Simulation summary

At the r2SCAN level, ordered Mg0.5Hg0.5GeP2 in I-4, tetragonal shows a reciprocal of the direction-averaged inverse hole effective mass of 0.275 m_0, a G_H of 38.34 GPa, a Young's modulus E in the Hill approximation of 98.10 GPa, an elastic stiffness constant C11 of 112.3 GPa and an elastic stiffness constant C12 of 55.55 GPa.
According to PBEsol, ordered Y3Sc0.5Ga0.5N4 in P2/m, monoclinic (-1.5% biaxial strain in the (001) plane) (remark: doubtful: the gap is so narrow that the bands may be inverted) has a conduction-band effective mass of 0.15 m_0.
According to PBEsol, YFeIrSi2 in I-4m2 has a compression modulus of 172 GPa.
According to LDA, ordered In0.25Al0.75P0.5Sb0.25As0.25 in Cm, monoclinic (-2% biaxial strain in the (100) plane) has a calculated E_gap of 0.8 eV.